First-principles data

GeSi$_{2}$As$_{4}$ (I$\bar{4}$2m, #121) | r²SCAN | electron effective mass in the ab plane: 0.26 m0 | electron m* (∥ c): 0.41 m0
RbPtPaTe$_{3}$ (Cmcm, #63) | r²SCAN+rVV10 | electron m* (∥ a): 6.3 m0